{"compound": "rutile GeO2", "space_group": "P42/mnm", "system": "(001) surface, 11.6 Å film", "method": "PBEsol", "calculated energy band gap [eV]": 0.68, "lab value": "bulk GeO2 (rutile, P42/mnm): band gap = 4.68 eV"}
{"compound": "AgGaSeTe", "space_group": "P3m1", "system": "(11-20) surface, 3.8 Å film", "method": "PBEsol", "remark": "doubtful: the cells may differ in a second way, such as a distortion that only some of them made, so their differences needn't come from the stated change", "calculated lowest direct bandgap [eV]": 1.705}
{"compound": "hcp Cu", "space_group": "P63/mmc", "system": "(0001) surface, 19.1 Å film", "method": "PBE+D3(BJ)", "calculated energy band gap [eV]": 0.00, "lab value": "bulk Cu (Fm-3m): band gap = 0 eV (a metal, no gap)"}
{"compound": "hexagonal ordered Hf₀.₂₅Zr₀.₇₅", "space_group": "P6̄m2", "method": "LAK", "N(E) within ~0.4 eV of E_F [states/eV per atom]": 0.780}
{"compound": "rock-salt silver monochloride", "space_group": "Fm3̄m", "system": "(001) surface plane, film 8.4 angstroms in thickness", "method": "PBEsol", "electron affinity (EA) [eV]": 4.60, "lab value": "AgCl (Fm-3m): electron affinity = 3 eV"}
{"compound": "antifluorite dimagnesium germanide", "method": "PBEsol", "ΔH_f [eV per atom]": -0.28, "lab value": "formation enthalpy = -115 kJ/mol"}
{"compound": "TiSnS₂Se₂", "system": "isolated sheet", "method": "MS2", "remark": "doubtful", "work function Φ [eV]": 5.94}
{"compound": "orthorhombic Nb₂CN", "space_group": "Imm2", "system": "neutral vacancy on the N sublattice, 32-atom simulation cell, with respect to the elemental phases", "method": "PBE", "E_form [eV]": 3.19}
{"compound": "tetragonal MoGeSi", "space_group": "I4mm", "method": "r2SCAN", "average volume per atom [Å^3/atom]": 14.2}
{"compound": "HfZr₂Se₆", "system": "S dopant on a Se site in a sheet, 1-in-24 replacement", "method": "RPBE", "VBM depth below vacuum [eV]": 5.34}
{"compound": "GeSi5N8", "space_group": "Pm", "system": "neutral Si vacancy (site 2 of 5), 28-atom cell", "method": "PBE+D3(BJ)", "remark": "doubtful: the moment doesn't fit the electron count, so bands are partly filled on this k-mesh", "total spin moment m_s of the cell [μB]": 2.662, "maximum spin magnetic moment on a single atom [μB]": 0.524}
{"compound": "orthorhombic ordered Mo₀.₇₅W₀.₂₅S₂", "space_group": "Imm2", "system": "neutral vacancy on the S sublattice (site 3 of 4), 24-atom simulation cell, with respect to the elemental phases", "method": "rVV10", "E_form [eV]": 3.14}
{"compound": "YMnAl", "space_group": "P4/nmm", "system": "(100) surface, 8.4 Å film", "method": "PBEsol", "surface energy γ [J m⁻²]": 1.47}
{"compound": "Be2Zn3S2Te3", "space_group": "Cm", "method": "PET-MAD-S 1.6 (machine-learned potential)", "average volume per atom [Å^3/atom]": 22.6}
{"compound": "orthorhombic ordered W₀.₂₅Mo₀.₇₅Se₂", "space_group": "Pmm2", "system": "Fe dopant on a Mo site (site 2 of 3), 1-in-6 replacement", "method": "LDA", "total spin moment m_s of the cell [μB]": 2, "maximum spin magnetic moment on a single atom [μB]": 1.751}
{"compound": "Cd8S4Te3Se", "space_group": "P3m1", "method": "Stillinger-Weber (force field)", "elastic stiffness constant C44 [GPa]": 27.40, "ω_max(Γ) of the simulation cell [cm-1]": 351.4, "ΔH_mix relative to Cd₂SSe (P3m1) and Cd₂STe (P3m1) [meV/atom]": 1.825, "Voigt-Reuss-Hill Poisson ratio ν_VRH": 0.265, "longitudinal sound velocity v_l (polycrystalline) [km/s]": 4.051, "v_t (polycrystal) [km/s]": 2.290}